Computed values

Task: estimate the HSE06 hybrid DFT result for a complex of a germanium atom occupying an aluminum lattice site and an oxygen vacancy defect in corundum (aluminum(III) oxide) (net spin 0 μB at charge -1 and 1 μB at charge -2) (remark: one vibration describes it poorly; such values missed their lab check).
Answer: Huang–Rhys factor for lattice relaxation after the charge-state change -2 → -1, evaluated in charge state -1 52, effective phonon energy at charge -1, -1/-2 configuration coordinate 25 meV, Huang–Rhys factor for lattice relaxation after the charge-state change -1 → -2, evaluated in charge state -2 70 and effective phonon energy at charge -2, -1/-2 configuration coordinate 26 meV

Q: What does r2SCAN meta-GGA give for a hydrogen interstitial defect in cuprite (red copper oxide) (net spin 0 μB at charge +1 and 1 μB at charge 0, in a metastable form at charge 0) (remark: one vibration describes it poorly; from an extrapolated curve; such values missed their lab check)?
A: The Huang–Rhys factor for lattice relaxation after the charge-state change +1 → 0, evaluated in charge state 0 is 38.